Computed values

CaMnRhAsP [Imm2] / HSE06 hybrid DFT / calculated energy band gap: 0.00 eV
Mg2CdTe3 [Cc] / r2SCAN meta-GGA / relative permittivity εr (electronic contribution, averaged over directions): 5.641 / n∞ (orientational average): 2.375
nickel(II) oxide [R-3m], -2.25% uniaxial strain along [11-20], other dimensions held / HSE06 hybrid DFT / total magnetic moment per atom: 0.00 μB/atom
Cu2Al2Se3S [C2] / SevenNet-0 (machine-learned potential) / volume per atom: 21.3 Å^3/atom
Ba3InO [Pm-3m], +3% biaxial strain in the (001) plane / DFT (PBEsol) / DOS within ~0.2 eV of EF: 0.892 states/eV per atom / direction-averaged Drude plasma frequency: 3.016 eV / in-plane Drude plasma frequency: 2.971 eV / Drude ħω_p (c-axis component): 3.102 eV / direction-averaged ρλ: 19.30 10⁻¹⁶ Ω m² / ρλ perpendicular to the c-axis: 20.05 10⁻¹⁶ Ω m²
SnS2 [R-3m], on the lattice of ZrS2 / r2SCANh / calculated Eg (direct): 2.136 eV; vs measured: unstrained SnS2 (CdI2 type, P-3m1): smallest direct gap 2.88 eV (single crystal, forbidden direct transitions, optical absorption)
W2TiN3 [R32] / OFR2 / calculated energy band gap: 0.00 eV
Hf2AlSi2 [C2/m] / r2SCAN meta-GGA / calculated energy band gap: 0.00 eV
CdCa2Se2F2 [P-4m2] / PET-MAD-S 1.6 (machine-learned potential) / volume per atom: 20.0 Å^3/atom
VSnS2Se2 [P-3m1], -1% biaxial strain in the (0001) plane / OFR2 / DOS within ~0.2 eV of EF: 0.299 states/eV per atom / electron spin polarization in an energy window around EF: 84.22 % / maximum site-projected spin moment: 1.294 Bohr magnetons
Ag2SiTe3 [P2_1/c] / r2SCAN meta-GGA / volume per atom: 29.6 Å^3/atom
Cd3Sn2Se4Te [R3m] / r2SCAN meta-GGA / calculated energy band gap: 0.00 eV